DFT results

formula, space group, theory, remark, formation energy [eV/atom]
Sn2S3Se, P-3m1, rVV10, -, -0.4
PbTiAlSnO6, Pm, SevenNet-l3i5 (machine-learned potential), -, -2.1
AlAgSSe, No. 6, r2SCAN+D3(BJ), -, -0.7
As₂S₂Se, No. 166, rev-vdW-DF2, -, -0.2
Al₂MgSe₄, No. 111, PBEsol, -, -0.9
PdNa₂H₆, No. 225, r2SCAN, -, -0.2
MnPd3O6, Cmmm, mBEEF, doubtful: it includes the strain energy of another functional's geometry, -1.0
VTi₂Si₆, No. 21, r2SCAN, -, -0.5
RhSrRbF₆, No. 149, r2SCAN, -, -2.8
CrZnSn2O6, R3, HSE06, -, -1.6
Y2AgGe, Amm2, PET-OMAD-S (machine-learned potential), -, -0.6
CoIrSi₂, No. 31, HSE06, doubtful: it includes the strain energy of another functional's geometry, -0.6
Sn₂CuCa₃, No. 123, HSE06, -, -0.4
AlSc₂Y₂N₅, No. 166, r2SCAN, -, -1.8
NbLuS₃O, No. 5, r2SCAN, -, -1.9
BaAsSi, No. 187, vdW-DF3-opt2, -, -0.6